- Ge(111), with one H on each top Ge atom, etch step (*Ge)GeHCl2 + H2O(g) → *GeH + GeHCl2(OH)(g) (H2O breaking the last Ge-Ge back bond), 1.25 nm² cell: r²SCAN+rVV10 ΔE_ZPE, adsorbed reactant to TS -0.03 eV, ZPE(TS) − ZPE(separated reactants) 0.02 eV, change in zero-point energy upon adsorption, before reaction 0.04 eV, ZPE correction to the reaction energy (separated reactants → separated products) -0.02 eV
- hydroxylated monoclinic HfO2(-111) surface bearing 2.3 terminal OH and 2.3 bridging OH per nm², reaction O-H* + MgCp2 → O-Mg(C5H5)* + CpH (first ligand exchange), 1.31 nm² cell: r²SCAN+rVV10 (remark: other bonds change too) TS bond length of the new H-C bond 1.42 Å, TS bond length of the new Mg-O bond 1.91 Å, TS bond length of the scissile O-H bond 1.26 Å, Mg-C distance at the transition state (a bond that the reaction breaks, shortest of 5) 2.49 Å, Mg-C distance at the transition state (a bond that the reaction breaks, longest of 5) 3.33 Å, imaginary wavenumber of the transition state (lower limit) 983 cm-1
- amorphous Hf2Si2O5N2, reaction Si-O + H2 → Si-H + H-O of one molecule with one Si-O bond, at one 1.61 Å bond picked for a low transition state, with the attacked Si bonded to 3 O and 1 N, and the leaving O to 1 Si and 1 Hf at an angle of 97° to the bond: transition-state theory on r²SCAN+rVV10 (remark: not checked against measurements; a learned potential made the glass; other bonds change too; the search is unsure in glasses with a metal; the attacked bond doesn't fully break; a higher saddle may lie on the way; no tunnelling or back reaction) decadic logarithm of the rate in s⁻¹, normalised per bond, with the dissolved molecules in equilibrium with 1 bar of gas at 400 °C -3.2, decadic logarithm of the rate in s⁻¹, normalised per bond, with the dissolved molecules in equilibrium with 1 bar of gas at 900 °C 1.1
- pristine (010) facet of Pnma NiSi (smallest lattice constant b), F atom (in F2S; bonded to S; F-S 1.62 Å) of reacted SF4 (split into F2S (on Ni) and 2 × F (on Si)), coverage 0.89 per nm²: PBEsol ΔSCF on r²SCAN+rVV10 geometries (remark: not checked against measurements; the thin slab distorts; the surface is metastable, as it has a lower form; other products may be lower) ΔEB(F 1s) + Φ(adsorbate-free surface), relative to the average over 4 F bonded to S in gaseous SF4 -3.93 eV
- InGaZnO4 in the amorphous state, nearest metal to an H on metal at an O vacancy holding one H (charge -1; with two electrons trapped on metals): DFT-r2SCAN (remark: such values missed their lab check; a learned potential made the glass; some sites may ionize in a larger cell; some sites include a lasting rearrangement of the glass; most sites are probably less stable than at charge +1) absolute ⁶⁷Zn C_Q (mean of 24 sites where that metal is Zn) 19.4 MHz, lowest absolute value of C_Q(⁶⁷Zn) across 24 Zn-occupied sites 7.5 MHz, maximum magnitude of the ⁶⁷Zn quadrupolar coupling constant C_Q over 24 sites where that atom is Zn 35.0 MHz, spread (1 s.d.) in the absolute value of the nuclear quadrupole coupling constant C_Q of ⁶⁷Zn among 24 sites where the atom is zinc 6.4 MHz, mean ⁶⁷Zn abs(C_Q), 16 sites bonded to 3 O and 1 H 19.7 MHz, mean ⁶⁷Zn abs(C_Q), 7 sites bonded to 4 O and 1 H 18.0 MHz
- NiAl (Pm-3m, cubic), vacancy-mediated Re diffusion, on Ni's site, paired with a vacancy of Ni, rich limits set by the pure elements or spontaneous vacancies, ignoring other compounds: RPBE on r²SCAN geometries (remark: the same calculation in r2SCAN missed its lab check; diffusion in real samples may be far faster) Ea for diffusion, equilibrium cv, Ni-rich 4.32 eV, Ea for diffusion, equilibrium cv, Al-rich 3.28 eV
- initially adsorbate-free Cu(111) slab with S added at an areal density of 13.7 nm⁻², recoil ejection of S from the surface, kick along the outward normal to the S atom, which has 4 S-Cu bonds to the surface and is outermost, 0.66 nm² cell at 0 K, one trajectory after a recoil of 7.492 eV: r²SCAN molecular dynamics normal kinetic energy of the S atom at 127.1 fs 0.24 eV
- reaction Ir(cyclo[CCH2CH2CHCHCH2CH2CH])(Cp)* → Ir(Cp)* + cyclo[CCH2CH2CHCHCH2CH2CH]* on Ir(211): harmonic transition-state theory on rev-vdW-DF2 (remark: this method missed its lab check on barriers; the barrier may be far too high, as the path may not begin at the reactant's lowest pose) log₁₀ of the forward rate constant kf (s⁻¹) at 200 °C 4.7, log₁₀ of the forward rate constant kf (s⁻¹) at 300 °C 6.2, log₁₀ of the forward rate constant kf (s⁻¹) at 400 °C 7.3, log10 of the backward rate constant in site⁻¹ s⁻¹ at 300 °C and unit coverages -1.3
- polar orthorhombic ZrO2 (space group 29) with cation-site Lu at 6.25% and compensating O vacancies on 1.56% of the O sublattice, (001) film at +2% biaxial strain, one quasi-random Zr30Lu2O63 cell, uniform polarization reversal with oxygen crossing the cation planes, through Pbcm: DFT-r2SCAN (remark: the same calculation in r2SCAN+rVV10 missed its lab check; real films switch at far lower fields) ideal coercive field from the steepest point of the switching energy profile, forward 15.9 MV/cm, ideal coercive field from the steepest point of the switching energy profile, backward 15.3 MV/cm
- BeO (P6_3mc, hexagonal), wurtzite structure, in shear on (10-10) along [-12-10], other stresses relaxed: RPBE shear component of the Cauchy stress at an imposed shear strain of 21% 24.1 GPa, shear component of the Cauchy stress at an imposed shear strain of 24.5% 25.7 GPa, shear component of the Cauchy stress at an imposed shear strain of 28% 26.5 GPa, shear component of the Cauchy stress at an imposed shear strain of 31.5% 26.5 GPa, shear component of the Cauchy stress at an imposed shear strain of 35% 25.7 GPa
- Pt2Si (I4/mmm), free-standing 1.65 nm thick (101) film, 15 atomic layers, both faces Pt-terminated and cut 0.82 Å above the next Si layer, 300 K, current along [1-1-1]: DFT-r2SCAN (remark: not checked against measurements) ballistic conductance per unit width 11.4 G₀/nm, ballistic conductance per unit cross-sectional area 0.536 ×10¹⁵ S/m², Sharvin conductance per unit area relative to the bulk value 0.667, conductivity normalised by its bulk value at the same constant τ 0.494
- Si46N32C26H28 model of a-SiCN:H at 21 at% H, reaction Si-N + H2 → Si-H + H-N of one molecule with one Si-N bond, at one 1.74 Å bond picked as typical, with the attacked Si bonded to 2 N and 2 C, and the leaving N to 3 Si at angles of 90° and 129° to the bond: r²SCAN+rVV10 (remark: the glass is a bond-switching model; this glass's gap and easiest reactions may be those of defects) zero-point vibrational energy correction for the pre-reactive complex with respect to the separated molecule and glass 0.20 eV
- reaction Ru(hfac)2(CO)2* → Ru(hfac)2(CO)* + CO* on Ru(0001) precovered with 13.2 Al per nm², 1.59 nm² cell, hfac: hexafluoroacetylacetonate: harmonic transition-state theory on RPBE//rev-vdW-DF2 (remark: the surface itself rearranges; the search may have missed a lower arrangement of the layer; may be too fast, as any rise to the separated fragments isn't counted) reactive sticking coefficient at 300 °C (log10) -12.1
- HfZrO4 (Pc), Y on Zr's site next to interstitial H, net spin 1 μB at charge -1 and 0 μB at charge -2, in a metastable form at charge -1: DFT-r2SCAN (remark: one charge is never the lowest (negative U); the host also self-traps holes; such energies were too low in their lab check) vertical transition energy for radiative hole capture, initial charge state -2 0.16 eV, vertical excitation energy from the VBM to the defect level, initial charge state -1 4.03 eV
- Al(C2H5)2Br* → Al(C2H5)2* + Br* step on Al-terminated D0₂₃-ZrAl3(110): rev-vdW-DF2 (remark: this method missed its lab check; a reactant or product has no intact minimum) forward activation barrier from the adsorbed reactant 0.03 eV, transition-state energy relative to the gas-phase reactant -1.66 eV
- bare, unpassivated (-111) surface of the monoclinic polymorph of ZrO2, surface Zr atom (bonded to 6 O, and to O of the adsorbate; 1.1 Å below the adsorbate-free surface's top heavy atom; one of 3 alike) beside reacted Ti(OiPr)4 (split into C9H21O3Ti (on O and Zr) and C3H7O (on Zr)), coverage 0.56 per nm²: r²SCAN ΔSCF on r²SCAN+rVV10 geometries (remark: its lab check passed, but had no case like this; other products may be lower; less sure for a transition metal in a compound) Zr 3d5/2 binding energy shift relative to the substrate peak -0.04 eV, Zr 3d5/2 XPS shift due to initial-state effects, measured from the substrate's own peak -0.07 eV, relaxation contribution to the Zr 3d5/2 chemical shift with respect to the substrate peak 0.03 eV
- RhSi (Pnma, orthorhombic), I_i migration, at rest I takes a site of Si and pushes that atom out: r²SCAN+rVV10 on rescaled r²SCAN geometries (remark: not checked against measurements; the lowest interstitial has a host atom off its site, which may take a high barrier to reach; the small cell strains the interstitial, raising its energy; the small cell strains the saddle, raising its energy; a lower path may have been missed) activation energy for migration in the (100) plane neglecting zero-point energy 3.08 eV, diffusion barrier in the (100) plane with r2SCAN zero-point correction 3.07 eV
- an extra Co atom in organosilicate glass (SiCOH) with one methyl group to three Si, charge +1, mean over cells: r²SCAN+rVV10 on r²SCAN geometries (remark: not checked against measurements; the glass is a bond-switching model) barrier to diffuse 10 Å from its lowest-energy site 0.75 eV
- amorphous In-Ga oxide (In:Ga = 1:2), O atom (neighbours Ga at 1.88 Å (which has 4 O), Ga at 1.93 Å (4 O), In at 2.12 Å (6 O); 2.1 Å from the defect) at an O vacancy (charge +2; the missing O was bonded to 3 In and 1 Ga; nearest metals Ga at 2.3 Å, In at 2.3 Å, In at 2.4 Å, In at 2.7 Å and Ga at 2.9 Å): LAK on r²SCAN geometries (remark: such values missed their lab check; a learned potential made the glass) ¹⁷O quadrupole coupling constant (C_Q) 3.77 MHz, electric field gradient asymmetry parameter 0.34
- solution-phase reaction S(O)2(OH)(OOH) + SiH2(GeH3)2 → H2SO4 + SiH(OH)(GeH3)2 (solvent: water), undissociated molecules at 1 mol/L in pure water, no explicit solvent: ωB97M-V/SMD//B3LYP-D4 (remark: checked against only a few measurements) G(products) − G(reactants) at 25 °C -423.8 kJ mol⁻¹, reaction electronic energy -430.1 kJ mol⁻¹
- gas-phase ligand exchange between MoH(O)2I and SiH4 to form MoH2(O)2 and SiH3I: transition-state theory with Eckart tunneling on PW6B95-D3(BJ)//ωB97X-D3(BJ) (remark: not checked against measurements) log10 of the bimolecular rate constant in cm³/(molecule·s) at 100 °C (high-pressure limit) -24.4, log10 of the bimolecular rate constant in cm³/(molecule·s) at 200 °C (high-pressure limit) -22.1, log10 of the bimolecular rate constant in cm³/(molecule·s) at 300 °C (high-pressure limit) -20.5, log10 of the bimolecular rate constant in cm³/(molecule·s) at 400 °C (high-pressure limit) -19.4
- C diffusion along the bcc Mo Σ3[1-10](111) STGB: DFT-r2SCAN (remark: this method missed its lab check) interstitial C migration energy along [1-10] 1.93 eV, interstitial C migration energy along [11-2] 1.97 eV
- gas-phase dissociative ionization e⁻ + GaH2(SMe) → GaH2 + SMe⁺ (rearranged) + 2 e⁻: PBE0-D3(BJ)//ωB97X-D3(BJ) (remark: not checked against measurements) thermodynamic threshold energy at 0 K 11.49 eV
- anatase TiO2(001) hydroxylated to 4.7 terminal OH groups/nm², O atom (in ClHOTi; bonded to H and Ti; accepting an H bond from O, donating an H bond to O) of the adsorbed product of the step (O)2TiCl2* + H2O → (O)2TiCl(OH)* + HCl (earlier: TiCl4 binds at O-H and loses Cl as HCl, then the grafted group loses Cl as HCl to another O-H), coverage 0.78 per nm²: r²SCAN on r²SCAN+rVV10 geometries (remark: the real surface's full reconstruction is left out; the product may have lower forms) ground-state Bader charge of O -1.21 e, final-state Bader charge of O, including the core-hole charge -0.75 e, Bader electrons gained by the adsorbate upon core-hole creation (overestimates the charge transfer) 0.30